| crystal | symmetry | case | functional | result |
|---|---|---|---|---|
| ZrS | P4/nmm | calculated at 600 K | r²SCAN | 100 × F<sub>cubic</sub>/F<sub>harmonic</sub> at classical thermal displacements 27; four-phonon share of heat-carrying phonon scattering in per cent 39; off-diagonal contribution to lattice thermal conductivity in percent 7 |
| ordered Ba<sub>0.5</sub>Ca<sub>0.5</sub>Te<sub>2</sub> | P4/nbm | - | r2SCAN+rVV10 | phonon free energy at 50 K 17 meV atom⁻¹; phonon free energy at 100 K 9 meV atom⁻¹; phonon free energy at 200 K -22 meV atom⁻¹; phonon free energy at 298 K -65 meV atom⁻¹; phonon free energy at 600 K -240 meV atom⁻¹; phonon free energy at 1000 K -532 meV atom⁻¹ |
| melilite-type Ba<sub>2</sub>ZnGe<sub>2</sub>OS<sub>6</sub> | - | - | r²SCAN | single-crystal elastic constant C11 77.4 GPa; single-crystal elastic constant C12 35.4 GPa; single-crystal elastic constant C13 28.8 GPa; single-crystal elastic constant C33 73.1 GPa; single-crystal elastic constant C44 19.5 GPa; single-crystal elastic constant C66 23.3 GPa |
| LiCoPO<sub>4</sub> | C2/c | - | r2SCAN+U | formation energy -2.28 eV per atom |
| GaCrSe3 | Pnma | - | r²SCAN | Δa/a<sub>0</sub> in percent at a ΔV/V<sub>0</sub> of 1% 0.47; axial strain ε<sub>b</sub> (%) at a volume strain of 1% 0.20; % change in c per 1% change in cell volume 0.33 |
| Sr<sub>3</sub>AlSb<sub>3</sub> | Cmce | n-type carriers | HSE06 + SOC | maximum S²σ/τ at room temperature for abs(S) ≥ 100 μV/K 2.6 ×10¹⁰ W/(m K² s); maximum S²σ/τ at 600 K for abs(S) ≥ 100 μV/K 14 ×10¹⁰ W/(m K² s) |
| La<sub>3</sub>InS<sub>6</sub> | P2<sub>1</sub>2<sub>1</sub>2 | calculated at 600 K | r²SCAN | frequency at 50% cumulative lattice thermal conductivity for 100 nm grains 49 cm⁻¹; frequency at 90% cumulative lattice thermal conductivity for 100 nm grains 117 cm⁻¹ |
| TbCuS<sub>2</sub> | P2<sub>1</sub>/c | - | r²SCAN | mean phonon frequency ⟨ω⟩ for Tb atoms 104 cm⁻¹; mean phonon frequency ⟨ω⟩ for Cu atoms 119 cm⁻¹; mean phonon frequency ⟨ω⟩ for S atoms 248 cm⁻¹ |